Simulation summary

r2SCAN gives the (111) surface of CuAgBe4 in F-43m a surface energy γ of 2.15 J/m^2.
r2SCAN predicts that pyrochlore Sc₂Mn₂O₇(211) surface has a surface energy γ of 2.00 J/m^2.